Computed values

HgGaBr (P3m1) was studied in rev-vdW-DF2, where its softest optical mode frequency at q = 0 (negative if unstable) equals 61.80 cm^-1.
Within WC, tetragonal Ag4O3 (I41/amd) (on the lattice of Cu4O3) is found to have a mean density of states in a window of roughly ±0.4 eV centred on EF of 0.394 states/eV per atom.
Within MACE-MPA-0 (machine-learned potential), BaPdBiO6 (P312) is found to have an isotropic shear modulus μ (Hill approximation) of 25.65 GPa, a VRH Young's modulus of 68.97 GPa, an elastic stiffness c11 of 143.3 GPa, an elastic stiffness c12 of 80.24 GPa, an elastic stiffness c13 of 41.40 GPa and an elastic stiffness c33 of 88.83 GPa.
tetragonal Ta2W2Mo (I4mm) was studied in EAM (force field), where its volume equals 16.6 Å³ per atom.
Within DFT-r2SCAN, cubic Mg2GeSe4 (Fd-3m) (at 3 GPa) is found to have a volume of 22.1 Å³ per atom.
Within DFT-PBEsol, triclinic BeAg2SnTeSe3 (P1) is found to have a formation enthalpy of -0.29 eV atom⁻¹.
Within r2SCANh, monoclinic yttrium orthoborate (P21/m) (on the lattice of LaBO3) is found to have a calculated direct gap Eg,dir of 5.875 eV.
Within HSE06+D3(BJ), monoclinic Ti3Se2S4 (C2/m) (at 2 GPa) is found to have a volume of 18.0 Å³ per atom.